{"formula": "S replacing W at the (103)[010] STGB in C11b WSi₂", "case": "Γ = 1/1.00 atoms/nm²", "xc": "RPBE", "remark": "not checked against measurements", "solute binding energy at the most stable site relative to a substitutional site in bulk WSi₂, negative if bound [eV]": -1.24}